- GeBi$_2$Te$_4$/antimonene vdW heterojunction: HSE06 with r²SCAN's spin-orbit shift theoretical bandgap of the bottom layer 1.47 eV
- WS$_2$/HfS$_2$ vdW heterojunction: HSE06 with r²SCAN's spin-orbit shift theoretical bandgap of the bottom layer 2.01 eV, theoretical bandgap of the top layer 2.04 eV
- PtTeS on PtTe2: HSE06 with r²SCAN's spin-orbit shift (remark: unreliable, as it has next to no gap) theoretical bandgap of the bottom layer 0.646 eV, theoretical bandgap of the top layer 1.23 eV
- PtSeS on Mo0.5W0.5Te2: HSE06 with r²SCAN's spin-orbit shift theoretical bandgap of the bottom layer 1.29 eV, theoretical bandgap of the top layer 2.11 eV
- TeO2 on GeS: HSE06 with r²SCAN's spin-orbit shift theoretical bandgap of the bottom layer 2.38 eV, theoretical bandgap of the top layer 3.67 eV
- WSeS on MoS2: HSE06 with r²SCAN's spin-orbit shift theoretical bandgap of the bottom layer 2.07 eV, theoretical bandgap of the top layer 1.90 eV
- PdS2 on PtS2: HSE06 with r²SCAN's spin-orbit shift theoretical bandgap of the bottom layer 2.62 eV, theoretical bandgap of the top layer 2.21 eV
- MoSi$_2$N$_4$/WSeS vdW heterojunction: HSE06 with r²SCAN's spin-orbit shift theoretical bandgap of the bottom layer 1.90 eV, theoretical bandgap of the top layer 2.40 eV
- PtSTe/PtSeS vdW heterojunction: HSE06 with r²SCAN's spin-orbit shift theoretical bandgap of the bottom layer 2.11 eV, theoretical bandgap of the top layer 1.23 eV
- MoTeS/PtTeSe vdW heterojunction: HSE06 with r²SCAN's spin-orbit shift theoretical bandgap of the bottom layer 1.13 eV, theoretical bandgap of the top layer 1.49 eV
- MoTe$_2$/WSe$_2$ vdW heterojunction: HSE06 with r²SCAN's spin-orbit shift theoretical bandgap of the bottom layer 1.72 eV, theoretical bandgap of the top layer 1.37 eV
- InSe/PdSe$_2$ vdW heterojunction: HSE06 with r²SCAN's spin-orbit shift theoretical bandgap of the bottom layer 2.25 eV, theoretical bandgap of the top layer 2.39 eV